{"compound": "hydroxylated α-Al2O3(0001) with a bridging OH density of 15.3 nm⁻²", "system": "band of the bend of OH bonded to two Al (the 4th highest in wavenumber of 4 such; one mode per cell) at the reacting site after the step O-H* + MoCl5 → O-MoCl4* + HCl, 1.4 nm² cell", "method": "r²SCAN+rVV10", "remark": "not checked against measurements; the product may have lower forms", "infrared band strength per cell for out-of-plane polarisation [km/mol]": 37}
{"compound": "gaseous SnCl3(OCH2CF3)", "system": "name: trichloro(2,2,2-trifluoroethoxo)tin", "method": "binary-encounter-Bethe (BEB) theory on Hartree-Fock orbitals with an ωB97M-V threshold", "remark": "this method missed its lab check", "maximum total electron ionization cross section σ_max [Å²]": 18.6}
{"compound": "amorphous InGaZnO_x (In/Ga/Zn molar ratio 3/1/1)", "system": "O atom (bonded to 2 In and 1 Zn at 1.93 to 2.08 Å), defect-free, quenched sample 7", "method": "r²SCAN with semicore states", "remark": "such values missed their lab check; a learned potential made the glass", "¹⁷O quadrupolar coupling constant C_Q [MHz]": 4.69}
{"compound": "amorphous Ga-Zn oxide (Ga:Zn = 5:1)", "system": "O atom (bonded to 3 Ga at 1.84 to 1.92 Å), defect-free, quenched sample 8", "method": "r²SCAN with semicore states", "remark": "such values missed their lab check; a learned potential made the glass", "¹⁷O quadrupolar coupling constant C_Q [MHz]": 5.18}
{"compound": "amorphous In-Zn oxide (In:Zn = 1:3)", "system": "O atom (bonded to 1 In and 3 Zn; 3.67 Å from the defect) at interstitial H (charge +1; as a hydroxyl; nearest metals Zn at 2.4 Å, Zn at 2.4 Å, Zn at 2.5 Å, Zn at 2.5 Å and In at 3.0 Å)", "method": "r2SCAN", "remark": "such values missed their lab check; a learned potential made the glass; includes a lasting rearrangement of the glass", "¹⁷O quadrupolar coupling constant C_Q [MHz]": -1.36, "electric field gradient asymmetry parameter": 0.58}
{"compound": "the reaction MoHCp(CO)3* → MoH(CO)3* + (Cp)* on Mo(110) precovered with 9.1 NH per nm²", "system": "1.75 nm² cell", "method": "rev-vdW-DF2", "remark": "this method missed its lab check on clean surfaces' barriers; the layer has a lower arrangement that the search missed; the barrier may be far too high, as the path may not begin at the reactant's lowest pose; only an estimate, as no saddle converged; the clean surface's value is doubtful", "transition-state energy relative to that on the clean surface, both referenced to the gas phase [eV]": 1.95}
{"compound": "reaction RhCl(CO)2* → RhCl(CO)* + CO* on Si-terminated MnP-type RhSi(011) (axes b < a < c) precovered with 7.6 CH3 per nm²", "system": "1.58 nm² cell", "method": "optB88-vdW//rev-vdW-DF2", "remark": "the same calculation in rev-vdW-DF2 missed its lab check on clean surfaces' barriers; the surface itself rearranges; the layer rearranges into a higher form than its reference, and a lower one may exist; the search may have missed a lower arrangement of the layer; the barrier may be far too high, as the top wasn't joined to the reactant; no saddle, as the path falls straight to the products", "energy of the highest point on the proposed path relative to the adsorbed reactant [eV]": 0.42}
{"compound": "Si(100)-2×1 fully terminated by H–Si–Si–H dimers", "system": "reaction Si-H* + Ge2H6 → Si-GeH3* + GeH4 (ligand exchange on a hydrogen-ended surface; GeH3 = germyl), 1.18 nm² cell", "method": "HSE06-D3(BJ)//r²SCAN+rVV10 with a ωB97M-V cluster correction", "remark": "not checked against measurements", "binding energy of the reactant to the surface (negative if bound) [eV]": -0.51, "reaction energy from separated reactants to separated products [eV]": 1.15, "energy change on going from infinitely separated reactants to surface-bound products, before any desorb [eV]": 0.91, "ΔE_des (gaseous product) [eV]": 0.23}
{"compound": "orthorhombic Si2CN4", "space_group": "#41", "system": "vanadium incorporated on the carbon sublattice", "method": "r²SCAN with HSE06 band edges", "remark": "the carriers may be the host's own; a charge may not be stable; this method missed its lab check", "lowest value of q among the stable charge states [e]": -3}
{"compound": "amorphous indium gallium oxide with an atomic In:Ga ratio of 1:2", "system": "O atom (bonded to 3 Ga; 3.73 Å from the defect) at interstitial H (charge -1; as a hydroxyl; nearest metals Ga at 2.5 Å, Ga at 2.6 Å, In at 2.6 Å, Ga at 2.8 Å and In at 2.8 Å)", "method": "r2SCAN", "remark": "not checked against measurements; a learned potential made the glass; metals trap two of the electrons, and in HSE06 such forms are almost never as stable as charge +1; includes a lasting rearrangement of the glass; without the cell's charged background, about 0.2 eV higher per unit of positive charge; with the core hole its sign may differ", "O 1s BE shift (initial state only) vs. mean O BE of the defect-free film [eV]": -0.03, "O 1s binding energy shift in the initial-state approximation, relative to the same atom without the defect [eV]": 0.07}
{"compound": "interfacial P at coincident Cu(111)/w-AlN(0001) (Al-terminated)", "system": "one solute atom per 0.72 nm², matched at 13:9 surface cells, rotated by 13.9°, AlN strained by -2.2% and -2.2%", "method": "RPBE", "remark": "the same calculation in r2SCAN missed its lab check; an idealized interface, with no sites tried inside the AlN; the conductor would break within itself first; includes a transfer of charge that parted faces wouldn't have", "Rice-Wang change in work of separation per solute atom, solute on the AlN fracture surface (negative if embrittling) [eV]": -1.81}
{"compound": "bare bixbyite In2O3(111)", "system": "surface O atom (bonded to H and 3 In; 0.1 Å above the adsorbate-free surface's top heavy atom) beside reacted HF (split into F (on In) and H (on O)), coverage 0.56 per nm²", "method": "r²SCAN+rVV10", "remark": "other products may be lower", "O-H bond distance [Å]": 0.96, "minimum O–In bond length [Å]": 2.30, "longest O-In bond distance [Å]": 2.33}
{"compound": "SiO2(101) (α-cristobalite, 4.9 single silanols/nm²)", "system": "band of the C-C stretch of CH3 bonded to C (one mode per cell) at the reacting site after the step O-SiMe3* + ZnEt2 → O-ZnEt* + SiMe3Et (earlier: SiMe3(NMe2) binds at O-H and loses NMe2 as HNMe2), 1.6 nm² cell", "method": "rev-vdW-DF2", "remark": "such values missed their lab check in r2SCAN+rVV10; the product may have lower forms", "wave number (harmonic) [cm^-1]": 993}
{"compound": "cubic Y2O3", "space_group": "#206", "system": "interstitial nickel atom, with the pure elements as reservoirs", "method": "HSE06", "remark": "a lower state may be missing; a hybrid suits this metal reservoir poorly; not checked against measurements", "E_form at the VBM (q = -1) [eV]": 8.10, "E_form at the VBM (q = -2) [eV]": 13.67}
{"compound": "Ge", "system": "silicon at a substitutional site paired with an interstitial lithium atom, at the measured lattice, charge +1, C2v symmetry", "method": "HSE06", "average Li–Ge bond length (4 bonds of the defect Li, 64-site supercell, single k-point) [Å]": 2.526, "average Si–Ge bond length (4 bonds of the defect Si, 64-site supercell, single k-point) [Å]": 2.426}
{"compound": "gaseous Sb(NCO)3", "system": "name: tris(isocyanato)antimony", "method": "binary-encounter-Bethe (BEB) theory on G0W0 levels//ωB97X-D3(BJ)", "remark": "not checked against measurements", "total electron-impact ionization cross section at 100 eV [Å²]": 17.1, "total electron-impact ionization cross section at 200 eV [Å²]": 14.3, "total electron-impact ionization cross section at 500 eV [Å²]": 8.76, "total electron-impact ionization cross section at 1000 eV [Å²]": 5.40}
{"compound": "4H-SiC", "space_group": "P63mc", "system": "interstitial C next to interstitial H, net spin 0 μB at charge +1 and 1 μB at charge 0", "method": "r2SCAN", "remark": "such values missed their lab check", "relaxation energy in charge state +1, from the equilibrium geometry of charge state 0 [eV]": 0.42, "Huang–Rhys factor S for relaxation in charge state +1 from the geometry of charge state 0": 5.0, "1D effective phonon energy ħΩ, charge +1, +1/0 CCD [meV]": 77, "relaxation energy in charge state 0, from the equilibrium geometry of charge state +1 [eV]": 0.43, "Huang–Rhys factor S for relaxation in charge state 0 from the geometry of charge state +1": 5.0, "1D effective phonon energy ħΩ, charge 0, +1/0 CCD [meV]": 80}
{"compound": "β-Si3N4(0001) with 6.0 NH2 and 6.0 NH per nm²", "system": "band of the rock of NH2 bonded to Si (2 modes per cell) at the reacting site after the step N-H* + Mo(NtBu)2(NMe2)2 → N-Mo(NtBu)2(NMe2)* + HNMe2, 1.5 nm² cell", "method": "PBEsol", "remark": "not checked against measurements; the product may have lower forms", "infrared band strength per cell for out-of-plane polarisation [km/mol]": 24}
{"compound": "cleavage of the Si-N bond in Si(NH2)3-N(SiH3)2 (Si3N4 cluster model) by aqueous HF in the presence of H3PO4", "system": "3 further explicit waters, etchant at 1 mol/L, its parts already together, associative path", "method": "ωB97M-V/C-PCM//B3LYP-D4", "remark": "this method missed its lab check; the change with temperature is unreliable; probably overstates the barrier, as another protonated group would leave first; rough, as its top isn't a saddle; ωB97M-V's Si-N barriers are far below those from measured etch rates", "common logarithm of the transition-state theory (TST) rate per bond per second with 1 molar pre-associated etchant at 80 °C": -5.7, "common logarithm of the transition-state theory (TST) rate per bond per second with 1 molar pre-associated etchant at 160 °C": -2.4}
{"compound": "O loss from MoOBr3* to give MoBr3* and O* on the Si-terminated (10-11) facet of hexagonal-phase MoSi2", "method": "rev-vdW-DF2", "remark": "this method puts whole depositions too far uphill; the surface itself rearranges", "surface reaction energy ΔE, each adsorbate in its own cell [eV]": -0.09}
{"compound": "aqueous cleavage of the Si-Si bond of SiH2-Si on an edge of a ten-atom silicon cage capped with H, as on a (100) face (a cluster model of silicon), by OH⁻ with N(CH3)4⁺", "system": "3 further explicit waters, etchant at 1 mol/L, its parts already together, associative path", "method": "LC-ωPBE-D3(BJ)/SMD//B3LYP-D4", "remark": "this method missed its lab check; no saddle was found, so a constrained structure stands in for it", "Gibbs free energy ΔG at 25 °C of the second transition state, in which the Si–Si bond breaks, referenced to infinitely separated reactants [kJ mol⁻¹]": 56.7}
{"compound": "amorphous InGaZnO_x (In/Ga/Zn molar ratio 1/2/1)", "system": "O atom (bonded to 1 In, 1 Ga and 1 Zn; 3.44 Å from the defect) at an O vacancy (charge 0; the missing O was bonded to 1 In and 2 Zn; nearest metals Zn at 1.6 Å, In at 1.6 Å, Zn at 1.9 Å, Ga at 3.4 Å and Ga at 3.6 Å)", "method": "HSE06 on r²SCAN geometries", "remark": "such values missed their lab check; a learned potential made the glass; the sign means little, as η is near 1", "¹⁷O quadrupolar coupling constant C_Q [MHz]": 4.07}
{"compound": "amorphous InGaZnO4 generated with a cooling rate of 3 K/ps", "system": "O atom (bonded to 2 In, 1 Ga and 1 Zn; 2.74 Å from the defect) at interstitial H (charge -1; as H on metal; nearest metals Ga at 1.8 Å, In at 1.9 Å, Ga at 2.6 Å, In at 2.8 Å and Zn at 3.5 Å)", "method": "LAK on r²SCAN geometries", "remark": "such values missed their lab check; a learned potential made the glass; usually not the lowest form at this charge; includes a lasting rearrangement of the glass", "¹⁷O quadrupolar coupling constant C_Q [MHz]": -2.44}
{"compound": "bare NiAl(110)", "system": "ordered monolayer of the carboxylic acid C12H24O3 (R-COOH → RCOO* + ½ H2, R = 11-hydroxyundecyl), 4.33 molecules per nm², 1 per cell", "method": "optB88-vdW on rev-vdW-DF2 geometries", "remark": "not checked against measurements", "per-molecule reaction energy ΔEr (from the uncoated surface and gaseous reactant, ΔEr < 0 favorable) [eV]": -3.01}